First-principles data

According to N12, AlIn₂P₂As (space group P3m1) (remark: doubtful) has a static dielectric constant of 12.

According to r2SCAN+D3(BJ)-ATM, CaLi₂Na₂P₂ (space group R-3m) (in the Na₂Li₂SrP₂ lattice) has a static dielectric constant of 15.